Calculated properties

With r2SCAN, we obtain for Y5CoPd4 intermetallic (space group P4/mmm, no. 123) a total magnetic moment per atom of 0.08 μB/atom.

With BEEF-vdW, we obtain for manganese cobalt silicide (Mn2Co3Si) (space group Cmmm, no. 65) (+3% (001) biaxial strain) a total magnetic moment per atom of 1.50 μB/atom.

With LDA, we obtain for strontium nickel oxide (Sr2NiO4) (space group I4/mmm, no. 139) (ferromagnetic order) a total magnetic moment per atom of 0.07 μB/atom.

Calculations on Cs2NaVI6 (space group P-3m1) (+1.5% shear strain between [1-100] and [0001]) with PBEsol yield a total magnetic moment per atom of 0.20 μB/atom.

With HSE06, we obtain for γ-MnS (space group P63mc) (at 0.5 GPa) (remark: not the ground state) a total magnetic moment per atom of 2.50 μB/atom.

With r2SCAN, we obtain for gadolinium yttrium copper oxide (GdY3Cu2O8) (space group Amm2, no. 38) (+1% uniaxial deformation along [010]) a total magnetic moment per atom of 0.50 μB/atom.

Calculations on Ru4Ag2CuNi5 intermetallic (space group Cm, no. 8) (ordered, space group Cm, 22% unlike pairs) with r2SCAN+rVV10 yield a total magnetic moment per atom of 0.93 μB/atom.

With PBEsol, we obtain for Ba2CuFeO3S (space group P4/nmm, no. 129) (-3.6% (100) biaxial strain, out-of-plane dimension fixed) a total magnetic moment per atom of 0.53 μB/atom.